monoclinic HfO$_{2}$, rhodium interstitial (Rh$_{\mathrm{i}}$), spin state with total moment 1 μB for defect charge +2 and 0 μB for defect charge +1; HISS (remark: the host also self-traps holes; such barriers missed their lab check, and real ones can be far lower); Marcus barrier for hole capture in charge state +1 0.85 eV
diamond cubic Si, scandium interstitial (Sc$_{\mathrm{i}}$), spin state with total moment 1 μB for defect charge +2 and 2 μB for defect charge +1; HSE06 (remark: the spin is unsure; such barriers missed their lab check, and real ones can be far lower); Marcus-theory energy barrier to electron capture, initial charge +2 1.16 eV; Marcus barrier for hole capture in charge state +1 1.01 eV
alpha-quartz SiO2 (P3221), interstitial Ir, net spin 0 μB at charge -1 and 1 μB at charge -2, in a metastable form at charge -2; HSE06 (remark: one vibration describes it poorly; from an extrapolated curve; such barriers missed their lab check, and real ones can be far lower); Marcus-theory energy barrier to electron capture, initial charge -1 0.53 eV
4H-SiC (P63mc), vacancy of C next to a vacancy of C, on the hexagonal site of C and the quasi-cubic site of C, net spin 1 μB at charge +3 and 0 μB at charge +2; r2SCAN (remark: the pair isn't bound at some charges; other motions may carry the capture; one vibration describes it poorly; such barriers missed their lab check, and real ones can be far lower); Marcus-theory energy barrier to electron capture, initial charge +3 1.54 eV
wurtzite GaN (P6$_{3}$mc), pair made of a gallium vacancy and a manganese atom occupying a gallium lattice site (V$_{\mathrm{Ga}}$–Mn$_{\mathrm{Ga}}$), spin state with total moment 1 μB for defect charge +2 and 2 μB for defect charge +1; DD-r²SCAN (remark: the spin is unsure; may be a broken-symmetry spin state; such barriers missed their lab check, and real ones can be far lower); Marcus-theory energy barrier to electron capture, initial charge +2 1.77 eV; classical barrier to hole trapping by the defect in charge state +1, from configuration-coordinate curves 0.01 eV; Marcus barrier for hole capture in charge state +1 0.01 eV